Calculated properties

According to binary-encounter-Bethe (BEB) theory on Hartree-Fock orbitals with an ωB97M-V threshold, gaseous W(O)Me2 (name: dimethyloxotungsten) (remark: not checked against measurements; Hartree-Fock's electronic state may differ from DFT's; a ground state's spin is unsure) has a total electron ionization cross section at 70 eV of 12.2 Å², a total electron ionization cross section at 100 eV of 12.0 Å², a total electron ionization cross section at 200 eV of 9.62 Å², a total electron ionization cross section at 500 eV of 5.72 Å² and a total electron ionization cross section at 1000 eV of 3.48 Å².